DFT results

| crystal | symmetry | theory | result |
|---|---|---|---|
| dimer-phase cesium antimony iodide | - | r2SCAN+rVV10 | iodine 5p band centre (filled states only, valence band top at zero) -1.93 eV |
| CuMoTeO₆ | P2₁2₁2 | r2SCAN+U+rVV10 | EFG Vzz (Cu) -20.9 ×10²¹ V/m²; Cu quadrupolar asymmetry parameter ηQ 0.05; magnitude of the Cu quadrupole coupling constant 111 MHz; highest ν_NQR(Cu) 55.6 MHz; EFG Vzz (Mo) -9.90 ×10²¹ V/m²; Mo quadrupolar asymmetry parameter ηQ 0.59 |
| NaCaBr₃ | R3̄ | r2SCAN+rVV10 | hole eff. mass (ab plane) 4.9 m₀; hole eff. mass (c direction) 1.3 m₀ |
| Cr₂V₄O₁₃ | P2₁/c | r2SCAN+U | energy separation to the next valence band of the same spin 0.01 eV |
| ZrPdAg | P63/mmc | r²SCAN | imaginary part of the dielectric constant due to interband transitions at 0.5 eV 96; imaginary part of the dielectric constant due to interband transitions at 0.75 eV 56; imaginary part of the dielectric constant due to interband transitions at 1 eV 30; imaginary part of the dielectric constant due to interband transitions at 1.25 eV 21; imaginary part of the dielectric constant due to interband transitions at 1.5 eV 14; imaginary part of the dielectric constant due to interband transitions at 2 eV 8.6 |
| LaAuZn | Pnma | r²SCAN | bulk modulus B0 66 GPa |
| lanthanum tantalum oxynitride | P1 | r²SCAN | mean Bader basin volume V_Bader of La 18.1 Å^3; mean Bader basin volume V_Bader of Ta 9.5 Å^3; mean Bader basin volume V_Bader of O 12.4 Å^3; mean Bader basin volume V_Bader of N 13.3 Å^3 |
| Sr₂PtZn₂ | C2/m | r²SCAN | mean Bader basin volume V_Bader of Sr 21.7 Å^3; mean Bader basin volume V_Bader of Pt 31.9 Å^3; mean Bader basin volume V_Bader of Zn 27.0 Å^3 |